With r2SCAN, we obtain for tetragonal CsTlTcF6 (P42nm) an abs(m_spin) on Tc (SOC) of 1.73 μB and a total spin magnetization with SOC of 2.99 μB per formula unit.